First-principles data

## KNi4O8 (I4/m)
r2SCAN+U results
volume: 10 Å³/atom

## FeCrO$_3$ (R32)
r2SCAN+U results
net magnetization: 0.0 Bohr magnetons per atom

## MgBe$_4$S$_5$ (P2$_1$), (10$\bar{3}$) facet
r2SCAN+rVV10 results
surface energy: 0.7 J/m²

## Al2SnTe (I-42d), carriers: holes
a thermal average over PBEsol's bands (fitted to HSE06's, with spin-orbit coupling) results
hole conductivity effective mass (HSE06 bands): 0.520 m_e

## Hf$_3$ZrNb$_2$Al$_2$ (Pmmm)
r²SCAN results
B$_0$: 124 GPa

## Mg3BeS4 (R3m)
r²SCAN results
r2SCAN-calculated ε$_{inf}$: 4.97

## Na$_3$AgCu$_4$O$_8$ (C2/m), temperature: 300
r2SCAN+U results
κ$_L$ along c at 300 K (r2SCAN+U, phonon BTE): 2.41 W/m·K

## Cd$_4$Se$_3$S (P$\bar{4}$3m), temperature: 300
PBEsol results
κ$_L$ along the c axis at 300 K from the phonon BTE with PBEsol: 6.90 W/m·K

## RbTlCdSe$_3$ (Cc)
HSE06 results
calculated electronic band gap: 1.6 eV

## Cd2In3Mo2S4 (P-3m1)
r2SCAN+rVV10 results
volume: 21 Å³/atom

## CaCuP (P6$_3$/mmc)
r2SCAN+rVV10 results
mass density: 4.11 g/cm^3
energy relative to competing phases: -125 meV atom⁻¹
cohesive energy per atom: 4.30 eV atom⁻¹
density of states at the Fermi level: 0.04 per eV per atom

## Ba4ZnGaN4 (C2/m), (101) surface
r2SCAN+rVV10 results
work function Φ: 2.7 eV